Simulation summary

hexagonal CaCu₂Au₃ (P6/mmm)
functional: r²SCAN
energy of formation: -0.35 eV/atom

BeZnI4 (I222)
functional: PBEsol+D3(BJ)
remark: doubtful: it includes the strain energy of another functional's geometry
energy of formation: -0.86 eV/atom

MgTiIrPt (I-4m2)
functional: GGA-PBEsol
energy of formation: -0.79 eV/atom

trigonal PdRh₂Al₃ (P3̄m1)
functional: PET-OMAD-S (machine-learned potential)
energy of formation: -0.99 eV/atom

SnZn4Te5 (Imm2)
functional: GGA-PBEsol
energy of formation: -0.28 eV/atom

monoclinic Hf₆VMoSi₄ (C2/m)
functional: WC
remark: doubtful: it includes the strain energy of another functional's geometry
energy of formation: -0.48 eV/atom

trigonal SrMgCu₂As₂ (P3̄m1)
functional: r²SCAN
energy of formation: -0.69 eV/atom

orthorhombic Hf₃Ni₆Zn₂Ga (Immm)
functional: DFT-LDA
remark: doubtful: it includes the strain energy of another functional's geometry
energy of formation: -0.53 eV/atom